Simulation summary

Calculations on MoO5Pb2 (space group I4mm, no. 107) with G0W0+BSE yield an E_b (lowest direct exciton) of 1.208 eV, an energy of the first bright exciton of 3.269 eV and a n(589 nm) with excitonic effects of 2.205. As measured, MoO5Pb2 (C2/m) has a refractive index of 2.226 (mean index). Calculations on Ba2FeHfO6 (space group Fm-3m, no. 225) with rMS-RPBEl yield a volume of 13 Å³ per atom. Calculations on Sr2Pt4Ga3Al (space group P-4m2) with DFT (r2SCAN) yield a volume of 20 Å³ per atom. With DFT-PBEsol, we obtain for rosiaite-type O6PbSb2 (under biaxial strain of -4.5% in the (0001) plane) a hole effective mass (harmonic mean over directions) of 0.601 m₀, an elastic strain energy of 53.43 meV per atom and an average in-plane stress (σ_xx + σ_yy)/2 (tensile > 0) of -13.05 GPa. Calculations on C4F12O5Sb2 (space group C2/c, no. 15) with rVV10 yield a lowest zone-centre optic mode frequency (negative when imaginary) of 29.93 1/cm. With DFT-PBEsol, we obtain for Fe6Ni2PdPt (space group P4mm, no. 99) (under biaxial strain of -4.5% in the (001) plane) a unit-cell edge length a of 2.530 angstrom, a c of 18.43 angstrom, a calculated density of 10.61 g/cm³, a nearest-neighbor distance averaged over all atoms of 2.499 angstrom, a shortest Ni–neighbor distance in the first coordination shell of 2.471 angstrom and a maximum first-shell Ni–neighbour separation r_max of 2.530 angstrom. Calculations on Sr4CaZn (space group P4/mmm) (-3.6% biaxial strain in the (001) plane, other dimensions held) with AM05 yield a DOS near E_F (about ±0.2 eV) of 0.887 states/eV per atom. With DFT-PBEsol, we obtain for Cd5SSe5Zn (space group P3m1, no. 156) a volume of 26 Å³ per atom. With DFT (r2SCAN), we obtain for DyNaO2 (space group R-3m, no. 166) a total magnetic moment per atom of 1.2 Bohr magnetons per atom. With EAM (force field), we obtain for Co3NiPd2Pt2 (space group P-4m2, no. 115) a polycrystalline shear modulus in the Voigt-Reuss-Hill approximation of 62.80 GPa, an E_Hill of 171.9 GPa, an elastic stiffness constant C11 of 280.4 GPa, an elastic stiffness constant C12 of 186.5 GPa, an elastic stiffness constant C13 of 196.8 GPa and an elastic stiffness constant C33 of 241.8 GPa. Calculations on AsCuS4 (space group C2/m, no. 12) with r2SCAN+D3(BJ) yield a formation energy per atom of 0.0 eV per atom. Calculations on CaPbSr (space group Pnma, no. 62) (+3.6% shear, axes [010] and [001]) with DFT (r2SCAN) yield a conduction-band effective mass of 0.26 m₀. With vdW-DF-C09, we obtain for Co7Al2 (space group P-3m1) (no spin) a calculated bandgap energy of 0.0 eV. With hybrid DFT (HSE06), we obtain for AgLa4S7 (space group C2/m, no. 12) (under biaxial strain of +2.4% in the (010) plane) (remark: doubtful: a missing or small moment may come from starting with too little spin, or none) a calculated bandgap energy of 0.0 eV. With MACE-MPA-0 (machine-learned potential), we obtain for AlMnRuZr (space group F-43m, no. 216) a volume of 16 Å³ per atom. With MS0, we obtain for C10GeSn (space group P3m1, no. 156) a volume of 9 Å³ per atom. With SOGGA, we obtain for LaBiH2I4 (space group C2/m) a conduction-band effective mass of 0.50 m₀. Calculations on C3In3Sc (space group P63/mmc, no. 194) (in the unit cell of ScGa3C3) with r2SCAN+rVV10 yield a hole effective mass (harmonic mean over directions) of 0.280 m₀. Calculations on CoFe3VZr (space group R3m, no. 160) with DFT-PBEsol (remark: doubtful) yield a DOS near E_F (about ±0.4 eV) of 1.277 states/eV per atom and a maximum local spin moment of 1.333 μ_B. With DFT (LDA), we obtain for CoNb2Ru5 (space group Pmmm, no. 47) a DOS near E_F (about ±0.2 eV) of 1.125 states/eV per atom. Calculations on C14H4S12 (space group P-1, no. 2) with rVV10 yield a calculated bandgap energy of 1.0 eV. Calculations on Cl (space group Pbca, no. 61) (at 2 GPa) with r2SCAN-L yield a conduction-band effective mass of 3.06 m₀. Calculations on Co6PdPt (space group Fm-3m, no. 225) with PET-OMat-S (machine-learned potential) yield a polycrystalline shear modulus in the Voigt-Reuss-Hill approximation of 93.12 GPa, an E_Hill of 232.9 GPa, an elastic stiffness constant C11 of 229.8 GPa, an elastic stiffness constant C12 of 118.4 GPa, an elastic stiffness constant C44 of 131.4 GPa and a Poisson's ratio (Hill) of 0.250. With MACE-MPA-0+D3(BJ) (machine-learned potential), we obtain for AsNOTh2 (space group Cm, no. 8) a volume of 19 Å³ per atom.